1. low-density amorphous InGaZnO4 (4.75 g/cm³), O atom (bonded to 2 In and 1 Zn; to 3 In and 1 Zn without the defect; 3.51 Å from the defect) at an O vacancy (charge 0; the missing O was bonded to 2 In and 1 Zn; nearest metals In at 1.8 Å, Zn at 2.2 Å, In at 2.5 Å, Ga at 3.3 Å and In at 3.6 Å): LAK on r2SCAN geometries (remark: such values missed their lab check; a learned potential made the glass; includes a lasting rearrangement of the glass) C_Q (e²qQ/h) of ¹⁷O 3.47 MHz